Ta5C3P2 [R-3m], +3% uniaxial strain along [0001] by MS-PBEl => N(E) within ~0.2 eV of E_F 0.258 states/eV per atom